Simulation summary

[r2SCAN meta-GGA] hexagonal Sc₂Ru₃Si (101̄1) (space group P6₃/mmc): WF = 3.44 eV
[r2SCAN meta-GGA] trigonal Li₅Al₄ (011̄3) (space group P3̄m1): WF = 3.99 eV
[r2SCAN meta-GGA] Ta3Re (space group P4/mmm), (102) surface: WF = 4.79 eV
[r2SCAN meta-GGA] ZrTa2B6 (space group P6/mmm), (11-26) surface: WF = 4.08 eV
[DFT (PBEsol)] tetragonal AgCd₄O₄ (001) (space group I4/m): WF = 4.21 eV
[r2SCAN meta-GGA] orthorhombic Cu₂SbTeSe₂ (100) (space group Imm2): WF = 4.93 eV
[r2SCAN meta-GGA] AlB2-type titanium diboride (101̄1) (space group P6/mmm): WF = 4.52 eV; vs lab value: TiB2 (P6/mmm): work function = 3.95 eV (Richardson constant 35 A/cm2/K2, thermionic emission)
[r2SCAN meta-GGA] hexagonal CoZn₃ (112̄0) (space group P6₃/mmc): WF = 4.38 eV
[r2SCAN meta-GGA] trigonal LiZrSe₂ (101̄2) (space group P3̄m1): WF = 3.65 eV
[DFT (PBEsol)] orthorhombic NbMo₂C₂ (023) (space group Cmcm): WF = 4.65 eV
[r²SCAN+rVV10] trigonal Sn₃SbTe₂ (123̄2) (space group P3̄m1): WF = 4.52 eV
[r2SCAN meta-GGA] hexagonal YMgSi (112̄0) (space group P6₃/mmc): WF = 3.80 eV
[r2SCAN meta-GGA] monoclinic MgFe₂As₂ (111) (space group P2/c): WF = 4.45 eV
[r2SCAN meta-GGA] rhombohedral Ta₂Ru₄ZnSn (112̄0) (space group R3̄m): WF = 4.53 eV
[DFT (PBEsol)] MnBe3 (space group Pm-3m), (111) surface: WF = 5.26 eV
[r2SCAN meta-GGA] cubic Ta₂WTc (331) (space group Fm3̄m): WF = 4.36 eV
[r²SCAN+rVV10] tetragonal Sr₇Bi₃O₂ (110) (space group I4/mmm): WF = 2.50 eV
[DFT (PBEsol)] cubic thallium monosulfide (100) (space group Fm3̄m): WF = 4.73 eV
[r2SCAN meta-GGA] LaPd (space group Pm-3m), (111) surface: WF = 2.74 eV
[r²SCAN+rVV10] orthorhombic ZrNiAl₂ (132) (space group Cmcm), NSP calculation: WF = 4.36 eV
[r2SCAN meta-GGA] rhombohedral Na₄F (011̄5) (space group R3̄m): WF = 2.68 eV
[r2SCAN meta-GGA] monoclinic Zr₂Mo₂C₃ (101) (space group C2/m): WF = 3.71 eV
[r2SCAN meta-GGA] trigonal Ag₂Al₇ (21̄1̄1) (space group P3̄1m): WF = 4.13 eV
[r2SCAN meta-GGA] hexagonal Ir₂B₃ (101̄0) (space group P6₃/mmc): WF = 5.25 eV
[r2SCAN meta-GGA] orthorhombic Hf₂NbAl (010) (space group Cmcm): WF = 4.56 eV
[r2SCAN meta-GGA] hexagonal Ti₂Be₂C₃ (0001) (space group P6₃/mmc): WF = 3.46 eV
[r²SCAN+U] YNi2ScO7 (space group Imma), (010) surface, no spin: WF = 3.80 eV
[r²SCAN+rVV10] orthorhombic Bi₂Sb (031) (space group Imma): WF = 4.29 eV
[DFT (PBEsol)] tetragonal LiCaZn₃Al₄ (111) (space group P4/mmm): WF = 3.72 eV
[r2SCAN meta-GGA] tetragonal ZrTa₂N (110) (space group P4/nmm): WF = 3.99 eV
[r2SCAN meta-GGA] cubic Mo₆OsGe (201) (space group Pm3̄): WF = 4.31 eV
[r²SCAN+rVV10] Ca2YS3 (space group P-3m1), (10-12) surface: WF = 2.14 eV